crystal & space group & case & theory & result \\
\hline
CaGeN2 & I-42d & - & r²SCANh & net magnetic moment μ 0.0 μB/atom \\
Bi2Pb2Ba & I4/mmm, No. 139 & start: r²SCAN & G0W0 from r²SCAN & G0W0 electron lifetime at 2 eV 8.1 fs; G0W0 electron inelastic mean free path at 2 eV 4.2 nm; inelastic lifetime τ of 2 eV holes in the G0W0 approximation 5.3 fs; inelastic scattering length of holes at 2 eV in the G0W0 approximation 2.8 nm; G0W0 electron inelastic mean free path at 5 eV 1.19 nm \\